β-Si3N4 in P63/m, Mg on Si's site, net spin 1 μB at charge -1 and 0 μB at charge -2 / hybrid DFT (HSE06) / transition level above valence band (-1/-2): 1.40 eV / transition level below conduction band (-1/-2): 4.37 eV
freestanding 1T-SnS2 monolayer with one C adatom / r2SCAN+rVV10 with spin–orbit coupling (remark: the same atoms are lower as another defect; such values missed their lab check) / transition level above valence band (0/-1): 2.18 eV / transition level below conduction band (0/-1): -0.23 eV / transition level relative to the vacuum level (0/-1): -4.93 eV
substitutional defect (CN)_S in an unsupported 2H-WS2 monolayer / rev-vdW-DF2 (remark: such values missed their lab check) / transition level above valence band (+1/0): 0.50 eV / transition level below conduction band (+1/0): 1.36 eV / transition level relative to the vacuum level (+1/0): -5.43 eV / transition level above valence band (0/-1): 1.65 eV / transition level below conduction band (0/-1): 0.21 eV / transition level relative to the vacuum level (0/-1): -4.28 eV
orthorhombic Ta3N5, Zn on the Ta site, 8f site, 6-fold N coordination, ⟨d⟩ = 2.09 Å / hybrid DFT (HSE06) / transition level above valence band (+1/0): 1.15 eV / transition level below conduction band (+1/0): 1.12 eV
baddeleyite-type HfO2, defect pair of interstitial O and an interstitial H atom, most stable geometry for each charge state / hybrid DFT (HSE06) (remark: the pair may not be bound; not checked against measurements) / transition level above valence band (+2/+1): 0.59 eV / pressure coefficient of the transition level's height above the valence band (+2/+1): -33 meV/GPa / pressure coefficient of the transition level's depth below the conduction band (+2/+1): 33 meV/GPa
ZrHfO4 in Pc, Cu on the Hf site, net magnetization 1 μB (q = -2), 0 μB (q = -3) / DFT (r2SCAN) (remark: this method missed its lab check) / transition level above valence band (-2/-3): 3.08 eV / transition level below conduction band (-2/-3): 1.38 eV
α-Al2O3, Se on the O site, net magnetization 0 μB (q = +2), 1 μB (q = +1) / DFT (r2SCAN) (remark: one charge is never the lowest (negative U); this method missed its lab check) / transition level above valence band (+2/+1): 1.38 eV / transition level below conduction band (+2/+1): 5.77 eV
4H-SiC in P63mc, Si monovacancy, quasi-cubic Si site, spin moment 2 μB in charge state -2 and 1 μB in charge state -3 / DFT (r2SCAN) (remark: this method missed its lab check) / transition level above valence band (-2/-3): 2.34 eV / transition level below conduction band (-2/-3): 0.27 eV
diamond cubic Si in Fd-3m, S at a substitutional site / DD-RSH-CAM / transition level above valence band (+2/+1): 0.40 eV / transition level below conduction band (+2/+1): 0.69 eV / transition level above valence band (+1/0): 0.75 eV / transition level below conduction band (+1/0): 0.33 eV [measured: Si (Fd-3m): defect level below the conduction band = 0.3 eV (single crystal, for S, deep double donor), defect level below the conduction band = 0.59 eV (for S, double donor, S+ to S2+, substitutional), defect level below the conduction band = 0.61 eV (single crystal, for S, donor, singly ionized S center, infrared absorption), defect level below the conduction band = 0.29 eV (for S, donor, substitutional)]
3R-MoS2 in R3m, interstitial Cr / hybrid DFT (HSE06) (remark: a lower state may be missing; a less sure level; may be too deep; less sure for a partly filled d or f shell; this method missed its lab check) / transition level above valence band (+1/0): 1.27 eV / transition level below conduction band (+1/0): 0.07 eV
wurtzite AlN, defect pair of an interstitial H atom and an Al monovacancy, most stable geometry for each charge state / DFT (r2SCAN) (remark: not checked against measurements) / transition level above valence band (-1/-2): 1.86 eV / pressure coefficient of the transition level's height above the valence band (-1/-2): 8 meV/GPa / pressure coefficient of the transition level's depth below the conduction band (-1/-2): 34 meV/GPa
monoclinic ZrO2, N on the O site, 4e site, 3 Zr + 1 O neighbors, mean distance 2.21 Å / DD-RSH-CAM (remark: a charge may not be stable; this method missed its lab check) / transition level above valence band (+1/0): 2.60 eV / transition level below conduction band (+1/0): 3.69 eV / transition level above valence band (0/-1): 2.80 eV / transition level below conduction band (0/-1): 3.49 eV
single Pb impurity in porous organosilicate glass (SiCOH) with methyl groups numbering two-thirds of the Si atoms, energetically preferred site of each cell, arithmetic mean over cells / HSE06 on r2SCAN geometries (remark: not checked against measurements; the glass is a bond-switching model) / transition level above valence band (+2/+1): 2.30 eV / transition level above valence band (+1/0): 4.18 eV
titanium atom replacing selenium in a free-standing 2H-MoSe2 monolayer / r2SCAN+rVV10 (remark: such values missed their lab check) / transition level above valence band (+1/0): 0.09 eV / transition level below conduction band (+1/0): 1.48 eV / transition level relative to the vacuum level (+1/0): -5.49 eV / transition level above valence band (0/-1): 1.78 eV / transition level below conduction band (0/-1): -0.21 eV / transition level relative to the vacuum level (0/-1): -3.80 eV
ceria (CeO2) in Fm-3m, Sc on Ce's site / G0W0 from r2SCAN + r2SCAN relaxation energies (remark: less sure for a partly filled d or f shell; r2SCAN misplaces the host's 4f levels; the host's gap may be too narrow; not converged with the cell's size; not checked against measurements) / transition level above valence band (+2/+1): 0.65 eV
zinc-blende AlAs in F-43m, interstitial Zn atom / G0W0 from r2SCAN + r2SCAN relaxation energies (remark: a lower state may be missing; not converged with the cell's size; not checked against measurements) / transition level above valence band (+2/0): 1.45 eV
CO incorporated substitutionally on the selenium sublattice of a free-standing InSe monolayer / r2SCAN+rVV10 (remark: the same atoms are lower as another defect; such values missed their lab check) / transition level above valence band (-1/-2): 2.52 eV / transition level below conduction band (-1/-2): -0.45 eV / transition level relative to the vacuum level (-1/-2): -3.75 eV
B4C in Cm, interstitial Si atom / DD-RSH-CAM (remark: a lower state may be missing; the guest may have taken a host atom's site; this method missed its lab check) / transition level above valence band (+2/0): 0.99 eV / transition level below conduction band (+2/0): 3.03 eV / transition level above valence band (0/-1): 2.25 eV / transition level below conduction band (0/-1): 1.77 eV / transition level above valence band (-1/-2): 2.80 eV / transition level below conduction band (-1/-2): 1.21 eV
an adatom of Au on the S face on free-standing monolayer WSSe (Janus 2H) / hybrid DFT (HSE06) (remark: such values missed their lab check) / transition level above valence band (+1/0): 0.62 eV / transition level below conduction band (+1/0): 1.62 eV / transition level relative to the vacuum level (+1/0): -5.20 eV / transition level above valence band (0/-1): 2.26 eV / transition level below conduction band (0/-1): -0.02 eV / transition level relative to the vacuum level (0/-1): -3.56 eV
InGaZnO4 in P2/m, Zn on Ga's site next to Zn on Ga's site, with its cations ordered, in its lowest form at each charge / DD-r2SCAN (remark: its two charges lie on unlike sites or axes; not checked against measurements) / transition level above valence band (0/-1): 1.36 eV / pressure coefficient of the transition level's height above the valence band (0/-1): -13 meV/GPa / pressure coefficient of the transition level's depth below the conduction band (0/-1): 36 meV/GPa
cubic TiSrO3 in Pm-3m, interstitial As atom / hybrid DFT (HSE06) (remark: a lower state may be missing; an unsure finite-size correction; the host's gap is unsure; this method missed its lab check) / transition level above valence band (+5/+3): 1.72 eV / transition level below conduction band (+5/+3): 1.61 eV
β-Ga2O3 in C2/m, N on O's site next to N on O's site, in its lowest form at each charge / hybrid DFT (HSE06) (remark: its two charges lie on unlike sites or axes; not checked against measurements) / transition level above valence band (+2/0): 1.88 eV / pressure coefficient of the transition level's height above the valence band (+2/0): -11 meV/GPa / pressure coefficient of the transition level's depth below the conduction band (+2/0): 57 meV/GPa
AlIn3As4 in P-43m, interstitial B atom, atomically ordered alloy / r2SCAN+rVV10 with HSE06 band edges (remark: a charge may not be stable; a lower state may be missing; spin-orbit coupling matters here, and is left out) / transition level above valence band (+3/+1): 0.03 eV / transition level below conduction band (+3/+1): 1.01 eV
intralayer interstitial Fe in free-standing monolayer WSe2 (2H phase) / rev-vdW-DF2 (remark: the same atoms are lower as another defect; such values missed their lab check) / transition level above valence band (+2/+1): -0.58 eV / transition level below conduction band (+2/+1): 2.18 eV / transition level relative to the vacuum level (+2/+1): -5.89 eV / transition level above valence band (+1/0): 0.45 eV / transition level below conduction band (+1/0): 1.15 eV / transition level relative to the vacuum level (+1/0): -4.87 eV
romarchite (SnO), interstitial Mg atom / DD-RSH-CAM (remark: an unsure finite-size correction; a lower state may be missing; a less sure level; a charge may not be stable; the host's gap may be too wide; this method missed its lab check) / transition level above valence band (+2/+1): 0.22 eV / transition level below conduction band (+2/+1): 0.28 eV / transition level above valence band (+1/0): 0.35 eV / transition level below conduction band (+1/0): 0.15 eV
wurtzite CdSe in P63mc, Si on Se's site / G0W0 from r2SCAN + r2SCAN+rVV10 relaxation energies (remark: spin-orbit coupling matters here, and is left out; a charge may not be stable; not converged with the cell's size; not checked against measurements) / transition level above valence band (+3/+2): 0.37 eV